Simulation summary

r2SCAN+rVV10 gives monoclinic Na2PaGeSe4 (P2/m) a net magnetic moment μ of 0.00 Bohr magnetons per atom. r2SCAN+SOC gives V5Ru4Rh (P4/mmm) a MAE/V of -0.076 MJ/m³ and a magnetic anisotropy energy (MAE) of -0.013 meV per magnetic atom. r2SCAN+rVV10 predicts that P-43m Cu3VSe4(110) on P-4m2 CdZnTe2(100) [zincblende (110)] has a work of separation of 0.43 J/m². r2SCAN+rVV10 predicts that a P63/mmc AuSn(10-11)/F-43m InSb(100) stack has an interfacial dipole of 0.14 eV. r2SCAN+rVV10 with HSE06 band edges gives Pbca PdS2(001) grown on Pm-3m CsPbCl3(100) (remark: this method missed its lab check) a barrier height for electrons going from CsPbCl3 to PdS2 of -1.02 eV. r2SCAN+rVV10 predicts that CsNaHg2I6 (R-3) has a Hg-site Vzz of 51.4 ×10²¹ V/m², an asymmetry parameter η of the Hg EFG tensor of 0.00, a magnitude of the Hg quadrupole coupling constant of 481 MHz and a max. NQR freq. (Hg) of 241 MHz. DFT (r2SCAN) predicts that amorphous Al0.7Nb0.3O1.8 deposited on 4H-SiC (remark: a learned potential made the glass) has an insulator density of 3.362 g/cm³ and an insulator ε∞ of 3.110. DFT (r2SCAN) predicts that monoclinic SrAuF6 (C2/m) has an Au-site Vzz of 21.2 ×10²¹ V/m² and an asymmetry parameter η of the Au EFG tensor of 0.43. DFT (r2SCAN) gives the 197Au Mössbauer spectrum of tetragonal BiAuOTe (P4/nmm) an electric quadrupole splitting at the gold nucleus of 0.21 mm/s, an Au-site Vzz of 2.01 ×10²¹ V/m² and an asymmetry parameter η of the Au EFG tensor of 0.00. DFT (r2SCAN) predicts that tetragonal Ca5Sn2As (I4/mcm) has an E_hull of 88 meV atom⁻¹, a cohesion energy of 3.34 eV atom⁻¹, a calculated density of 3.58 g/cm³ and a DFT+SOC formation energy of -0.867 eV atom⁻¹. DFT (r2SCAN) predicts that Li2CeYSe4 (P2/m) has an average QTAIM charge of Li of 0.91 e, an average QTAIM charge of Ce of 1.79 e, an average QTAIM charge of Y of 1.97 e and an average QTAIM charge of Se of -1.39 e. r2SCAN+rVV10 with HSE06 band edges gives the Mn_In defect in orthorhombic SrIn2Se4 (Fddd) (site 32h at 0.09 0.0 0.95) an E(1+/0) - E_VBM of 0.43 eV, a donor ionization energy (1+/0) of 2.12 eV, an acceptor ionization energy (0/1-) of 0.91 eV and an E_CBM - E(0/1-) of 1.64 eV. DFT (r2SCAN) predicts that tetragonal La2TcPt3Si4 (P-4m2) has an asymmetry parameter η of the La EFG tensor of 0.22 and a Tc-site Vzz of 4.13 ×10²¹ V/m². DFT (r2SCAN) predicts that the 197Au Mössbauer spectrum of hexagonal TiAuZn (P-6m2) has an electric quadrupole splitting at the gold nucleus of 2.20 mm/s, an Au-site Vzz of 20.7 ×10²¹ V/m² and an asymmetry parameter η of the Au EFG tensor of 0.01. DD-RSH-CAM gives the H_i defect in monoclinic Hf2TiS6 (C2/m) (remark: further charges may be stable) an E(1+/0) - E_VBM of 1.16 eV and a donor ionization energy (1+/0) of 0.35 eV. hybrid DFT (HSE06) predicts that spinel iron thiochromite (Fd-3m) has a calculated bandgap energy of 1.64 eV. r2SCAN+SOC predicts that p-type conduction in rhombohedral magnesium monosulfide (R3m) has a maximum PF/τ at room temperature of 12 ×10¹⁰ W/(m K² s), a maximum PF/τ at 600 K of 33 ×10¹⁰ W/(m K² s) and a maximum PF/τ at 900 K of 51 ×10¹⁰ W/(m K² s). r2SCAN with HSE06 band edges predicts that the S_F defect in monoclinic Ba2Ti4O9F2 (C2/m) (in the growth that favours it most) (remark: further charges may be stable) has a formation energy at the VBM for charge state +1 of 0.25 eV. DFT (r2SCAN) predicts that Nb6Ru5Pt (C2/m) has a Pt-site Vzz of -13.8 ×10²¹ V/m² and an asymmetry parameter η of the Pt EFG tensor of 0.27. DFT (r2SCAN) gives orthorhombic GdOsB4 (Pbam) an Os-site Vzz of 7.46 ×10²¹ V/m² and an asymmetry parameter η of the Os EFG tensor of 0.41. r2SCAN+rVV10 predicts that a P3121 BiPO4(10-10)/Pnma GeS(100) stack has a minimum distance across the interface d_min of 2.84 angstrom. r2SCAN+SOC predicts that p-type conduction in monoclinic Sn5TeS4 (C2/m) (remark: The undoped crystal's own electrons and holes change the coefficient by 10 μV/K or more up to 10¹⁹ per cm³ at 300 K, up to 10¹⁹ at 600 K and up to 10²⁰ at 900 K, and the second set's often at heavier doping and lower temperature too. Those values hang on the gap, and on giving electrons and holes the same relaxation time. r2SCAN can close a real gap. HSE06 gives these bands no gap) has a thermopower at room temperature for a doping level of 1e+18 cm⁻³ of 9 μV K⁻¹. DD-RSH-CAM gives the V_Te defect in monoclinic Cu2In2TeS3 (C2) an E(2+/0) - E_VBM of 0.06 eV and an E_CBM - E(2+/0) of 1.27 eV. DFT (r2SCAN) predicts that orthorhombic HfTiCu4 (Cmmm) has a Curie–Weiss θ of 46 K and a maximum magnon velocity of 25 km s⁻¹. r2SCAN with HSE06 band edges predicts that ZnAlON (Pmc21) has a depth of the n-type pinning level below EC of 0.71 eV. hybrid DFT (HSE06) gives the H_i defect in triclinic K2Zn(H2P2O7)2·2H2O (P-1) an E(1+/1-) - E_VBM of 4.25 eV and an E_CBM - E(1+/1-) of 2.88 eV. r2SCAN with HSE06 band edges predicts that the Sm_Hf defect in triclinic HfTi3O8 (P-1) (in the growth that favours it most) has a formation energy at the VBM for charge state 0 of 2.84 eV and a formation energy at the VBM for charge state -1 of 3.81 eV. r2SCAN+SOC predicts that monoclinic Re2SbO6 (C2/c) (remark: The undoped crystal's own electrons and holes change the coefficient by 10 μV/K or more up to 10²¹ per cm³ at 300 K, up to 10²¹ at 600 K and up to 10²¹ at 900 K, and the second set's often at heavier doping and lower temperature too. Those values, of which some even have their sign reversed, hang on the overlap, and on giving electrons and holes the same relaxation time. r2SCAN can close a real gap. HSE06 gives these bands no gap) has a S (undoped, third-best conducting axis, 300 K) of -1 μV K⁻¹, a S (undoped, third-best conducting axis, 600 K) of 3 μV K⁻¹ and a S (undoped, third-best conducting axis, 900 K) of 7 μV K⁻¹. DFT (r2SCAN) gives ScTiSbO6 (P-31c) a polaron mass for electrons of 3.9 m_0. r2SCAN+rVV10 gives Sn(100) on LaOBr(001) (matlockite type) an interfacial separation of 3.45 angstrom. r2SCAN+rVV10 gives a P-62m TaN(11-20)/P4/mmm MnGa(101) stack a work function difference (TaN minus MnGa) of 0.43 eV. DFT (r2SCAN) predicts that Sc5AuGa2 (I4/mcm) has an Au-site Vzz of -4.30 ×10²¹ V/m², an asymmetry parameter η of the Au EFG tensor of 0.00, a magnitude of the Au quadrupole coupling constant of 56.9 MHz and a max. NQR freq. (Au) of 28.5 MHz.